First-principles data

r2SCAN+rVV10 with HSE06 band edges run on Pnma SrH2(100) on Immm K2PtS2(011) finished: valence offset (film less substrate) = -1.02 eV, conduction offset (film less substrate) = 0.78 eV
r2SCAN meta-GGA run on NiSi/diamond(110) contact finished: interface energy = 3.64 J/m²
r2SCAN with HSE06 band edges run on Er3Si5/O-terminated diamond(111) contact (remark: this method failed its lab check; 4f levels left out) finished: electron barrier = 4.25 eV, hole barrier = 1.05 eV
a dielectric-dependent hybrid + spin-orbit coupling run on SrxCa1−xSnO3 (x = 0.5)/SrZrxSn1−xO3 (x = 0.75), strained to SrZr0.75Sn0.25O3 (001) finished: hole barrier from the first layer into the second = -0.111 eV, computed first layer's gap = 4.234 eV, computed second layer's gap = 6.239 eV